| Formula | Space group | Case | Functional | Remark | Theoretical VBM–CBM gap [eV] |
|---|---|---|---|---|---|
| TeSe2 | C2 | -3% uniaxial strain along [010] | HSE06+D3 | doubtful: the cell may not be fully relaxed | 1.52 |
| discandium carbide | R-3m, No. 166 | - | HISS | doubtful | 0.28 |
| InAlPAs | R3m | - | N12 | - | 1.46 |
| ordered Nb2Te0.5Se0.5 | Imma, No. 74 | - | rVV10 | - | 0.00 |